crystal & system & theory & remark & distance from Ir to its nearest atom [Å] \\
\hline
ordinary-density a-SiO2 from a bond-switching model, with one extra Ir atom & charge -1 e, most stable site in each amorphous cell, cell-averaged & r2SCAN & this method missed its lab check; the glass is a bond-switching model & 1.98 \\